DD-PBE0 on HSE06 geometries run on diamond cubic Si in Fd-3m, interstitial Nb, charge 0, spin 1/2, about C3v symmetry, nucleus: Nb with 10 Si at 2.45 to 2.81 Å, part of the defect and with the most spin (remark: sensitive to the k-mesh) finished: net spin on the atom (in its Voronoi cell) = 0.343 electrons